First-principles data

Task: estimate the MACE-MPA-0 (machine-learned potential) result for CaAu2AgZn2 (space group P-3m1) (-3% biaxial strain in the (0001) plane).
Answer: energy relative to the unstrained cell 14.92 meV/atom and mean in-plane stress, positive in tension -4.008 GPa

Q: What does PET-OMat-S (machine-learned potential) give for hexagonal barium lithium gold arsenide (Ba2LiAuAs2) (space group P-6m2, no. 187) (+2% equibiaxial strain in (10-10), other strain components zero)?
A: The energy relative to the unstrained cell is 6.759 meV/atom and the mean in-plane stress, positive in tension is 1.870 GPa.

Q: What does r2SCAN give for InAl4N5 (space group Imm2) (-2% biaxial strain in the (001) plane)?
A: The energy relative to the unstrained cell is 8.242 meV/atom and the mean in-plane stress, positive in tension is -5.826 GPa.

Task: estimate the r2SCAN result for half-Heusler TiPtGe (ε_biax = -0.8% in the (001) plane).
Answer: energy relative to the unstrained cell 1.480 meV/atom and mean in-plane stress, positive in tension -1.590 GPa

Task: estimate the PET-OMAD-S (machine-learned potential) result for BaPt2Zn2 (space group I4/mmm) (+3.38% shear strain between [100] and [001]).
Answer: energy relative to the unstrained cell 2.682 meV/atom and shear stress 1.243 GPa

Task: estimate the r2SCAN result for rhombohedral lanthanum indium telluride (LaInTe2) (space group R3m, no. 160) (-2% axial strain in the [11-20] direction).
Answer: energy relative to the unstrained cell 1.562 meV/atom and uniaxial stress, positive in tension -0.665 GPa

Q: What does r2SCAN give for monoclinic Ag2In2SeS3 (space group C2, no. 5) (ε_biax = +1% in the (001) plane)?
A: The energy relative to the unstrained cell is 0.893 meV/atom and the mean in-plane stress, positive in tension is 0.564 GPa.

Q: What does r2SCAN give for BaSnF6 (space group R-3m) (-2% uniaxial strain along [11-20])?
A: The energy relative to the unstrained cell is 1.449 meV/atom and the uniaxial stress, positive in tension is -1.549 GPa.

Task: estimate the r2SCAN result for ScIn3AlN5 (space group R3m) (+1% uniaxial strain along [1-100]).
Answer: energy relative to the unstrained cell 0.725 meV/atom and uniaxial stress, positive in tension 1.632 GPa

Task: estimate the SevenNet-l3i5 (machine-learned potential) result for zinc blende beryllium selenide (space group F-43m, no. 216) (ε_biax = -2.4% in the (111) plane).
Answer: energy relative to the unstrained cell 11.03 meV/atom and mean in-plane stress, positive in tension -4.321 GPa

Task: estimate the PBEsol result for RbKPdBr4 (space group Pmmm) (+3.38% shear strain between [001] and [100]).
Answer: energy relative to the unstrained cell 0.806 meV/atom and shear stress 0.220 GPa

Task: estimate the PBEsol result for triclinic scandium lanthanum bismuth oxide (Sc4La3BiO12) (space group P1, no. 1) (ε_biax = -1% in the (001) plane).
Answer: energy relative to the unstrained cell 1.844 meV/atom and mean in-plane stress, positive in tension -2.265 GPa

Task: estimate the rVV10 result for As2Se3 (space group P-3m1) (+2.4% biaxial strain in the (0001) plane).
Answer: energy relative to the unstrained cell 9.048 meV/atom and mean in-plane stress, positive in tension 2.367 GPa

Task: estimate the r2SCAN result for zinc blende beryllium sulfide (space group F-43m, no. 216) (+3% equibiaxial strain in (001), other strain components zero).
Answer: energy relative to the unstrained cell 17.07 meV/atom and mean in-plane stress, positive in tension 6.079 GPa

Q: What does LDA give for CsCl-type potassium hydride (space group Pm-3m, no. 221) (ε_biax = +2.4% in the (001) plane)?
A: The energy relative to the unstrained cell is 3.669 meV/atom and the mean in-plane stress, positive in tension is 1.372 GPa.

Q: What does PBEsol+D3(BJ) give for orthorhombic InGaPSb (space group Pmm2, no. 25) (+1.5% axial strain in the [100] direction)?
A: The energy relative to the unstrained cell is 1.305 meV/atom and the uniaxial stress, positive in tension is 1.118 GPa.